Relaxed structures from a DFT study of the reaction Si2H6(g) → SiH3* + SiH3* (dissociative adsorption; SiH3 goes to the Ga atom and SiH3 to the As atom) at two bonded surface atoms (bare Ga and bare As) on clean GaAs(111)A-2×2

They can include metastable forms and reference structures, such as a clean host or a free molecule. Learned potentials proposed many of the starting structures, and made any amorphous part.

A slab (As48Ga45H15Si2), relaxed in r2SCAN+rVV10 with the first 33 atoms held:
110
Lattice="13.834 0 0 6.917 11.9806 0 0 0 30" pbc="T T F"
H 6.917 0 6
H 3.458 1.997 6
H 10.375 1.997 6
H 13.834 3.994 6
H 3.459 5.99 6
H 10.376 5.99 6
H 6.917 7.987 6
H 10.376 9.984 6
H 17.293 9.984 6
As 0 0 7.53
As 6.917 0 7.53
As 3.458 1.997 7.53
As 10.375 1.997 7.53
As 6.917 3.994 7.53
As 13.834 3.994 7.53
As 3.459 5.99 7.53
As 10.376 5.99 7.53
As 6.917 7.987 7.53
As 13.834 7.987 7.53
As 10.376 9.984 7.53
As 17.293 9.984 7.53
Ga 2.306 0 8.345
Ga 9.223 0 8.345
Ga 5.764 1.997 8.345
Ga 12.681 1.997 8.345
Ga 2.306 3.994 8.345
Ga 9.223 3.994 8.345
Ga 5.764 5.99 8.345
Ga 12.681 5.99 8.345
Ga 9.223 7.987 8.345
Ga 16.14 7.987 8.345
Ga 5.764 9.984 8.345
Ga 12.681 9.984 8.345
As 2.359 0 10.795
As 9.223 0.002 10.766
As 5.734 1.95 10.792
As 12.655 2.044 10.794
As 2.305 3.994 10.767
As 9.277 3.994 10.795
As 12.654 5.945 10.793
As 5.738 6.036 10.795
As 9.222 7.988 10.767
As 16.194 7.988 10.795
As 5.738 9.934 10.792
As 12.655 10.031 10.794
Ga 1.143 1.98 11.566
Ga 8.056 2.015 11.559
Ga 4.63 3.993 11.565
Ga 8.061 5.974 11.567
Ga 14.977 6.008 11.564
Ga 11.547 7.987 11.564
Ga 8.06 10 11.566
Ga 14.978 9.968 11.563
Ga 18.467 11.977 11.559
Ga 4.611 -0.001 11.722
Ga 11.53 3.995 11.72
Ga 4.612 7.986 11.721
As 8.072 1.986 14.009
As 14.993 2.01 14.021
As 4.597 3.993 14.019
As 8.078 6.003 14.021
As 14.994 5.977 14.017
As 11.513 7.987 14.017
As 8.077 9.972 14.019
As 14.994 9.997 14.017
As 18.434 11.977 14.009
As 4.612 0 14.14
As 11.531 3.998 14.136
As 4.612 7.987 14.139
Ga 0 0 14.803
Ga 6.917 3.994 14.803
Ga 13.834 7.987 14.795
Ga 6.943 0.001 14.924
Ga 3.446 2.017 14.926
Ga 10.363 1.975 14.891
Ga 13.859 3.995 14.931
Ga 3.446 5.969 14.923
Ga 10.365 6.012 14.931
Ga 6.942 7.987 14.927
Ga 10.364 9.962 14.924
Ga 17.281 10.005 14.922
As 13.832 -0.001 17.302
As 6.911 3.995 17.301
As 13.832 7.989 17.295
As 7.209 0.002 17.412
As 10.223 1.737 17.354
Ga 5.674 1.842 17.445
As 3.311 2.246 17.414
As 14.124 3.996 17.415
As 17.142 5.738 17.411
Ga 12.592 5.837 17.442
Ga 5.671 6.145 17.443
As 10.231 6.243 17.414
As 7.207 7.987 17.415
Ga 16.316 7.987 17.438
As 10.228 9.73 17.411
Ga 5.674 9.829 17.445
Ga 12.591 10.138 17.438
As 17.146 10.236 17.411
Ga 9.399 11.978 17.443
Ga 12.588 2.149 17.466
Ga 9.396 3.99 17.472
H 9.511 3.914 19.912
H 12.446 2.216 19.96
H 11.269 0.122 20.21
H 8.263 1.868 20.21
Si 9.385 2.676 20.747
Si 11.413 1.49 20.763
H 9.044 3.123 22.124
H 11.934 1.398 22.154

A slab (As48Ga45H15Si2), relaxed in r2SCAN+rVV10 with the first 33 atoms held:
110
Lattice="13.834 0 0 6.917 11.9806 0 0 0 30" pbc="T T F"
H 6.917 0 6
H 3.458 1.997 6
H 10.375 1.997 6
H 13.834 3.994 6
H 3.459 5.99 6
H 10.376 5.99 6
H 6.917 7.987 6
H 10.376 9.984 6
H 17.293 9.984 6
As 0 0 7.53
As 6.917 0 7.53
As 3.458 1.997 7.53
As 10.375 1.997 7.53
As 6.917 3.994 7.53
As 13.834 3.994 7.53
As 3.459 5.99 7.53
As 10.376 5.99 7.53
As 6.917 7.987 7.53
As 13.834 7.987 7.53
As 10.376 9.984 7.53
As 17.293 9.984 7.53
Ga 2.306 0 8.345
Ga 9.223 0 8.345
Ga 5.764 1.997 8.345
Ga 12.681 1.997 8.345
Ga 2.306 3.994 8.345
Ga 9.223 3.994 8.345
Ga 5.764 5.99 8.345
Ga 12.681 5.99 8.345
Ga 9.223 7.987 8.345
Ga 16.14 7.987 8.345
Ga 5.764 9.984 8.345
Ga 12.681 9.984 8.345
As 2.359 0 10.795
As 9.223 0.001 10.766
As 5.736 1.95 10.794
As 12.654 2.044 10.794
As 2.305 3.994 10.767
As 9.277 3.994 10.795
As 12.654 5.944 10.794
As 5.738 6.036 10.795
As 9.223 7.987 10.767
As 16.194 7.986 10.794
As 5.737 9.935 10.793
As 12.655 10.031 10.793
Ga 1.143 1.98 11.565
Ga 8.059 2.014 11.562
Ga 4.63 3.993 11.565
Ga 8.061 5.973 11.567
Ga 14.977 6.006 11.565
Ga 11.549 7.988 11.562
Ga 8.06 10 11.564
Ga 14.979 9.967 11.562
Ga 18.466 11.979 11.561
Ga 4.611 0 11.72
Ga 11.529 3.994 11.722
Ga 4.612 7.985 11.721
As 11.515 -0.001 14.012
As 1.161 2.009 14.019
As 8.074 1.985 14.015
As 4.599 3.994 14.019
As 8.08 6.002 14.021
As 14.993 5.976 14.018
As 11.514 7.988 14.013
As 8.076 9.97 14.018
As 14.995 9.996 14.015
As 4.611 0 14.137
As 11.529 3.996 14.138
As 4.612 7.986 14.139
Ga -0.001 -0.001 14.797
Ga 6.918 3.993 14.804
Ga 13.833 7.987 14.795
Ga 3.448 2.018 14.924
Ga 10.363 1.975 14.91
Ga 13.858 3.992 14.928
Ga 3.446 5.968 14.924
Ga 10.368 6.015 14.927
Ga 6.942 7.984 14.926
Ga 10.364 9.962 14.922
Ga 17.281 10.005 14.921
Ga 13.858 11.979 14.92
As 13.831 0.001 17.298
As 6.908 3.994 17.301
As 13.832 7.989 17.295
Ga 2.482 -0.001 17.438
As 10.225 1.743 17.383
Ga 5.674 1.84 17.445
Ga 12.587 2.148 17.44
As 3.312 2.248 17.412
As 14.121 3.992 17.418
As 17.139 5.74 17.412
Ga 12.59 5.836 17.442
Ga 5.668 6.144 17.445
As 10.234 6.253 17.403
As 7.205 7.986 17.415
Ga 16.316 7.99 17.438
As 10.226 9.731 17.409
Ga 5.674 9.829 17.44
Ga 12.589 10.136 17.436
As 17.146 10.238 17.409
As 14.124 11.979 17.406
Ga 9.394 4 17.497
H 9.215 4.041 19.743
H 9.98 0.127 20.303
H 11.423 3.358 20.398
H 7.763 1.086 20.557
Si 9.993 3.306 20.797
Si 9.167 1.124 21.038
H 9.817 4.087 22.049
H 9.178 0.789 22.487
